Calculated properties

formula  case  theory  remark  log10(net TOF / s⁻¹) at 250 °C, without competing reactions  log10(net TOF / s⁻¹) at 400 °C, without competing reactions  log10(net TOF / s⁻¹) at 550 °C, without competing reactions
methylated a-SiO$_2$ slab modeling SiOCH, bearing 2.8 Si-CH$_3$ groups and 1.4 OH groups per nm²  reaction O-H* + MoO2Cl2 → O-MoO2Cl* + HCl at a full inhibitor layer of trimethoxy(propyl)silane (bound by Si(nPr)(OMe)3 + H* → SiC5H13O2* + CH4O; 0.7 per nm²), 1.45 nm² slab cell, gas phase at 10 Pa  transition-state theory on optB88-vdW//r²SCAN+rVV10  not checked against measurements; one patch of a glass that a learned potential made; the slab may have a lower form; with estimated vibrations  -5.7  -4.5  -3.7